wurtzite AlN [P6_3mc, hexagonal], vacancy–Si complex (V_N–Si_Al), charge -1, Cs symmetry, local vibrational mode: the 2nd highest of 2, in a phonon gap by PBEsol at r²SCAN's lattice (remark: its lab check passed, but had no case like this) => harmonic wavenumber 590 cm-1
cubic Y2O3 [Ia-3], Al on Y's site next to Zr on Y's site, charge +1, C1 symmetry, local vibrational mode: the highest of 2 found about its light atoms, mainly a stretch of O-Al by RPBE at r²SCAN's lattice (remark: its lab check passed, but had no case like this; the structure may be metastable in r2SCAN) => harmonic wavenumber 656 cm-1
bare monoclinic HfO2(-111), band of the symmetric N-C stretch of CH3 bonded to N (the lower in wavenumber of 2 such; one mode per cell) at the reacting site after the step SiMe2(NMe2)2 → SiMe2(NMe2)* + NMe2*, 1.3 nm² cell by r²SCAN+rVV10 (remark: such values missed their lab check in r2SCAN+rVV10; the product may have lower forms) => harmonic wavenumber 943 cm-1, harmonic wavenumber with D in place of H 823 cm-1
hydroxylated (101) face of α-cristobalite SiO2 with 4.9 OH nm⁻² present as single silanols, band of the Hf-Cl stretch of Cl bonded to Hf (the higher in wavenumber of 2 such; one mode per cell) at the reacting site after the step Si-O-H* + HfCl4 → Si-O-HfCl3* + HCl (earlier: SiCl4 binds at O-H and loses Cl as HCl, then H2O replaces the grafted group's Cl with OH, releasing HCl (three times)), 1.6 nm² cell by PBEsol (remark: such values missed their lab check in r2SCAN+rVV10; the product may have lower forms; less sure, as it couples to atoms that were held) => harmonic wavenumber 374 cm-1
bare W(110), band of the antisymmetric Mo-Cl stretch of Cl bonded to Mo and W (one mode per cell) at the reacting site after the step MoCl5 → MoCl4* + Cl*, 1.1 nm² cell by r²SCAN+rVV10 (remark: such values missed their lab check in r2SCAN+rVV10; the product may have lower forms) => harmonic wavenumber 306 cm-1
α-GaN, interstitial O atom (O_i), charge -2, C3v symmetry, local vibrational mode: the 2nd highest of 3 found about its light atoms, in a phonon gap by PBEsol at r²SCAN's lattice (remark: its lab check passed, but had no case like this) => harmonic wavenumber 419 cm-1
hydroxylated (0001) face of La2O3 in the hexagonal phase with an areal density of 10.0 OH per nm², band of the O-H stretch of hydrogen-bonded OH bonded to two La (one mode per cell) at the reacting site before the step O-H* + HfCl4 → O-HfCl3* + HCl, 1.2 nm² cell by r²SCAN+rVV10 (remark: such values missed their lab check in r2SCAN+rVV10; one of several forms of this termination) => harmonic wavenumber 3675 cm-1, harmonic wavenumber with D in place of H 2674 cm-1
pristine Ru(0001), band of the torsion of CH3 bonded to three Ru (mixed with the rock of CH3 bonded to three Ru; one mode per cell) at the reacting site after the step SiMe3* → SiMe2* + Me* (earlier: SiMe3(NMe2) dissociates at its bond to NMe2), 1.0 nm² cell by PBEsol (remark: such values missed their lab check in r2SCAN+rVV10; the product may have lower forms) => harmonic wavenumber 499 cm-1
p(2×2) buckled-dimer reconstruction of clean Ge(100), band of the skeletal bend at N bonded to two C and Ge (mixed with the Ge-N stretch of N bonded to two C and Ge; skeletal bend at Ge bonded to three Ge and N; one mode per cell) at the reacting site after the step Hf(NMe2)4 → Hf(NMe2)3* + NMe2*, 1.3 nm² cell by PBEsol (remark: another conformer than in r2SCAN+rVV10; the product may have lower forms) => harmonic wavenumber 327 cm-1
amorphous Si3N4 surface terminated with 4.3 NH2 and 4.3 NH groups per nm², band of the symmetric N-H stretch of weakly hydrogen-bonded NH2 bonded to Si (one mode per cell) at the reacting site before the step N-H* + HfCl4 → N-HfCl3* + HCl, 1.2 nm² cell by rev-vdW-DF2 (remark: such values missed their lab check in r2SCAN+rVV10; one small patch, and a learned potential made the glass) => harmonic wavenumber 3337 cm-1
pristine Mo(110), band of the symmetric stretch of H bonded to Mo and Si (mixed with the antisymmetric stretch of H bonded to Mo and Si; 2 modes per cell) at the reacting site before the step SiH2Cl* → SiH2* + Cl* (earlier: SiH2Cl2 dissociates at its bond to Cl), 1.1 nm² cell by r²SCAN+rVV10 (remark: such values missed their lab check in r2SCAN+rVV10) => harmonic wavenumber (intensity-weighted mean) 1539 cm-1, harmonic wavenumber with D in place of H 1094 cm-1
zinc-blende ZnS [F-43m, cubic], H–Ag complex (H_i–Ag_Zn), charge 0, C3v symmetry, local vibrational mode: the 4th highest of 4, mostly of atoms other than the defect's H, in a phonon gap by r2SCAN (remark: its lab check passed, but had no case like this) => harmonic wavenumber 230 cm-1, harmonic wavenumber (D in place of the defect's H) 227 cm-1, harmonic wavenumber (³⁴S in place of ³²S at an S 1.37 Å from the defect's H) 225 cm-1
monoclinic ZrO2 [P21/c], Cl on O's site next to interstitial O, charge +1, at a 3-fold site of O, C1 symmetry, local vibrational mode: the only one, mainly a stretch of O-O by r2SCAN (remark: its lab check passed, but had no case like this) => harmonic wavenumber 894 cm-1, harmonic wavenumber (¹⁸O in place of ¹⁶O at the defect's O) 869 cm-1, harmonic wavenumber (¹⁸O in place of ¹⁶O at an O 1.48 Å from the defect's O) 869 cm-1
dimerized Si(100) slab (2×1 reconstruction, one terminal H per dimer atom), band of the skeletal bend at C bonded to two C and O (mixed with the rock of CH3 bonded to C; the 3rd highest in wavenumber of 4 such; 2 modes per cell) at the reacting site after the step Si-H* + Ir(acac)3 → Si-Ir(acac)2* + Hacac, 1.2 nm² cell by r²SCAN+rVV10 (remark: the product may have lower forms) => harmonic wavenumber (intensity-weighted mean) 553 cm-1, harmonic wavenumber with D in place of H 492 cm-1
molybdenite (MoS2) [P6_3/mmc, hexagonal], Ti–N complex (Ti_Mo–N_S), 2H polytype, at the measured lattice, charge -1, Cs symmetry, local vibrational mode: the 5th highest of 5, mostly of atoms other than the defect's N, in a phonon gap by r2SCAN (remark: its lab check passed, but had no case like this) => harmonic wavenumber 264 cm-1, harmonic wavenumber (³⁴S in place of ³²S at a nearby S) 261 cm-1
bixbyite In2O3 [Ia-3, cubic], O–Ga complex (O_i–Ga_In), charge +1, C1 symmetry, local vibrational mode: the only one, mainly a stretch of O-O by RPBE at r²SCAN's lattice (remark: its lab check passed, but had no case like this) => harmonic wavenumber 982 cm-1
cubic InP [F-43m, cubic], H–Cd complex (H_i–Cd_In), charge 0, C3v symmetry, further mode above the host's phonon bands: the highest of 2, largest on a P with 1 Cd and 3 In as neighbours by r2SCAN => harmonic wavenumber 354 cm-1
otherwise clean Si0.75Ge0.25(001)-2×1, band of the bend of SiH bonded to Ge and two Si (mixed with the bend of SiH bonded to three Si; 2 modes per cell) at the reacting site before the step H* + H* → H2(g) (at the two atoms of one dimer (Si-H and Si-H)), 2.4 nm² cell by PBEsol => harmonic wavenumber (intensity-weighted mean) 575 cm-1
zinc-blende Si0.5Ge0.5, vacancy–B complex (V_Si–B_Ge), an ordered alloy, charge 0, C3v symmetry, local vibrational mode: the 3rd highest of 3, 2-fold degenerate, in a phonon gap by r2SCAN (remark: its lab check passed, but had no case like this; a nearby empty level may soften the modes too much; may depend on the cell's size and k-points) => harmonic wavenumber 274 cm-1, harmonic wavenumber (¹⁰B in place of ¹¹B at the defect's B) 276 cm-1
amorphous InGaZnO4 with 6.9 OH/nm², band of the umbrella of CH3 bonded to Al (2 modes per cell) at the reacting site after the step O-H* + AlMe3 → O-AlMe2* + CH4, 1.2 nm² cell by PBEsol (remark: such values missed their lab check in r2SCAN+rVV10; one small patch, and a learned potential made the glass; the product may have lower forms) => harmonic wavenumber (intensity-weighted mean) 1135 cm-1
theta-Al2O3, N–N complex (N_O–N_O), charge +2, at a 3-fold site of O, Ci symmetry, local vibrational mode: the only one, mainly a stretch of N-N by HSE06 at r²SCAN's lattice (remark: its lab check passed, but had no case like this) => harmonic wavenumber 1601 cm-1
cubic AlAs, H–vacancy complex (H_i–V_As), charge -1, Cs symmetry, local vibrational mode: the highest of 5, mainly a stretch of Al-H by RPBE at r²SCAN's lattice (remark: rough, as the stretch pulls hard on its neighbours) => harmonic wavenumber (64-site cell, one k-point) 1704 cm-1
CuAu-I ordered In0.5Ga0.5As, Si–Be complex (Si_In–Be_Ga), In and Ga in alternate (001) planes (the real alloy is mostly random), charge 0, C1 symmetry, local vibrational mode: the 3rd highest of 6, shared by the defect's Be and Si by RPBE at r²SCAN's lattice => harmonic wavenumber (64-site cell, one k-point) 409 cm-1
bare (110) facet of GaAs, band of the rock of CH3 bonded to Si (mixed with the antisymmetric Si-C stretch of CH3 bonded to Si; the 2nd highest in wavenumber of 3 such; 2 modes per cell) at the reacting site after the step SiMe3(NMe2) → SiMe3* + NMe2*, 1.4 nm² cell by r²SCAN+rVV10 (remark: the product may have lower forms) => harmonic wavenumber (intensity-weighted mean) 751 cm-1, harmonic wavenumber with D in place of H 628 cm-1